First-principles data

[r²SCAN] RbZn3F9 (space group P6/mmm): resistivity times mean free path along worst axis = 29.0 ×10⁻¹⁶ Ω m²
[r2SCAN+rVV10] K2CeUS4 (space group P2/m): sizes of spin moments (with spin-orbit coupling, Ce) = 1.04 μB, sizes of spin moments (with spin-orbit coupling, U) = 2.40 μB, net spin moment (with spin-orbit coupling) = 3.88 μB per formula unit